Computed values

HSE06 hybrid DFT run on CuAu-ordered Ga0.5Al0.5As (P-4m2, No. 115), point defect Ni_Al, alloy with ordered site occupancies (remark: a charge may not be stable; this method missed its lab check) finished: lower limit of the stable charge states = -2 e
harmonic transition-state theory on rev-vdW-DF2 run on the reaction Ir(CH2CHCH2)(CO)3* → Ir(CH2CCH2)(CO)3* + H* on Ir(111) precovered with 3.1 CH2CHCH2 per nm², 1.61 nm² cell (remark: this method missed its lab check on clean surfaces' barriers; a bond is so stretched that an adsorbate may be little more than its pieces; a ligand is bound by another atom than usual; the barrier may be far too high, as the path may not begin at the reactant's lowest pose; may be too fast, as any rise to the separated fragments isn't counted) finished: base-10 logarithm of the forward reaction rate constant in s⁻¹ at 200 °C = 9.5, base-10 logarithm of the forward reaction rate constant in s⁻¹ at 300 °C = 10.2, base-10 logarithm of the forward reaction rate constant in s⁻¹ at 400 °C = 10.6
HSE06 hybrid DFT run on alpha-alumina (R-3c, No. 167), F_O–Ga_Al pair, charge 0, spin 1/2, about C1 symmetry, nucleus: Al with 6 O at 1.82 to 1.99 Å, 3.62 Å from the atom with the most spin (remark: this charge is never the stable one) finished: ²⁷Al CQ = -3.91 MHz, EFG asymmetry parameter η = 0.63, spin density integrated over the atom's Voronoi cell = 0.003 electrons, s contribution to the site's PAW-sphere spin magnetisation = 0.001 electrons, p-orbital spin population in the atom's PAW sphere = 0.001 electrons, d-orbital spin population in the atom's PAW sphere = 0.001 electrons
LAK ΔSCF on r2SCAN geometries run on reduced-density amorphous InGaZnO4 (ρ = 5.53 g cm⁻³), metal atom (of those within 4 Å) whose 1s level changes most at interstitial H (charge +1) (remark: not checked against measurements; a learned potential made the glass; without the cell's charged background, about 0.2 eV higher per unit of positive charge; some sites include a lasting rearrangement of the glass) finished: lower end of the range of In 3d binding-energy shifts ΔEb at 12 In sites (zero at the In mean of the film without defects) = -0.30 eV, Eb(In 3d, highest of 12 In sites) − Eb(In 3d, defect-free film mean) = 0.72 eV, In 3d ⟨ΔEb⟩ over the 8 sites with bonds to 5 O (zero at the mean In binding energy of the film without defects) = 0.39 eV
PBE0-D3(BJ)//ωB97X-D3(BJ) run on gas-phase protolysis Rh(C2H4)2(acac) + N2H4 → Rh(NH2NH)(C2H4)2 + Hacac, Hacac: acetylacetone (enol), acac: acetylacetonate (remark: the same calculation in ωB97M-V missed its lab check on transition metals' reaction enthalpies) finished: enthalpy change from reactants to products at 298 K = 81.1 kJ mol⁻¹
PBE0-D3(BJ)//ωB97X-D3(BJ) run on gas-phase dissociative ionization e⁻ + Ru(CO)4(py) → Ru(CO)3(py) + CO⁺ + 2 e⁻, py: pyridine (remark: not checked against measurements) finished: thermodynamic threshold energy at 0 K = 15.23 eV
PBEsol on HSE06 geometries run on silicon-I, In_Si–Ni_i pair, charge 0, spin 1/2, about Cs symmetry, nucleus: Si with 4 Si at 2.33 to 2.36 Å, 4.47 Å from the atom with the most spin, mean of 2 alike finished: spin density integrated over the atom's Voronoi cell = 0.020 electrons
r2SCAN+rVV10//rev-vdW-DF2 run on reaction Sc(Me-amd)Cp2* → ScCp2* + Me-amd* on Al/Sc-terminated Al3Sc(111) precovered with 6.9 H per nm², 2.03 nm² cell, Me-amd: N,N'-dimethylacetamidinate (remark: the same calculation in rev-vdW-DF2 missed its lab check on clean surfaces' barriers; the search may have missed a lower arrangement of the layer; any barrier to entering the layer is left out; only an estimate, as no saddle converged; further bonds break past the saddle) finished: ETS − E(gas-phase reactant) = 0.33 eV
DLPNO-CCSD(T)/CBS//B3LYP-D4 plus ωB97M-V/SMD solvation run on Hf–N bond cleavage in HfF3-NH2 (a cluster model of the oxidized hafnium nitride surface) by F⁻ in aqueous solution, 3 additional explicit H₂O, etchant at 1 mol L⁻¹, path starting with binding of the new group at the metal center (remark: this method missed its lab check; includes the metal's uptake of water; the metal may hold too few waters) finished: reactant-complex free energy at 25 °C, referenced to the free reactants = -147.1 kJ mol⁻¹, Gibbs energy of activation Δ‡G for TS1 measured from the isolated reactants (formation of the Hf-F bond, 25 °C) = -110.4 kJ mol⁻¹, Gibbs free energy of the intermediate (bond intact, new non-water ligand on the metal) relative to the separated reactants at 25 °C = -189.8 kJ mol⁻¹, G(TS2) − G(separated reactants) for the Hf–N bond-breaking step at 25 °C = -135.5 kJ mol⁻¹, ΔG of the product complex vs. separated reactants (25 °C) = -178.2 kJ mol⁻¹
G0W0@ωB97X-D3(BJ)//ωB97X-D3(BJ) run on gaseous ZrCl(NMe2)2, name: chlorobis(dimethylamido)zirconium (remark: not checked against measurements) finished: ionisation energy of occupied level 7, counted from the highest, degenerate levels grouped = 11.8 eV, ionisation energy of occupied level 8, counted from the highest, degenerate levels grouped = 11.9 eV, ionisation energy of occupied level 9, counted from the highest, degenerate levels grouped = 13.2 eV, ionisation energy of occupied level 10, counted from the highest, degenerate levels grouped = 13.5 eV, ionisation energy of occupied level 11, counted from the highest, degenerate levels grouped = 14.1 eV, ionisation energy of occupied level 12, counted from the highest, degenerate levels grouped = 15.3 eV
optB86b-vdW on r2SCAN geometries run on MoSi2 (molybdenum disilicide) (I4/mmm, No. 139), point defect Zr_Mo, chemical potentials bounded by the elemental phases or spontaneous vacancy formation, competing compounds not considered (remark: not checked against measurements; may not be converged with the cell's size) finished: dissolution energy of Zr from bulk Zr (Mo-rich) = 0.95 eV, dissolution energy of Zr from bulk Zr (Si-rich) = -0.42 eV
LAK on r2SCAN geometries run on GaAlAs2 (P-4m2) with C on 12.5% of the Ga sites (1.4×10²¹ cm⁻³), ordered alloy, periodic array of neutral dopants, at the undoped r2SCAN lattice, no spin-orbit coupling (remark: not checked against measurements; its carriers are neither clearly free nor bound) finished: calculated center of gravity of the minority-spin in-gap impurity band relative to the valence-band maximum = 1.51 eV, calculated lowest energy of the in-gap impurity band in the minority-spin channel with respect to the valence band edge = 0.90 eV, calculated highest energy of the dopant-induced gap band in the minority spin channel with respect to the VBM = 1.69 eV, band filling of the minority-spin impurity states in the gap = 13 %, C contribution to the minority-spin impurity band in the band gap = 20 %, total projected weight on C's neighbors of the in-gap impurity states in the minority spin channel = 36 %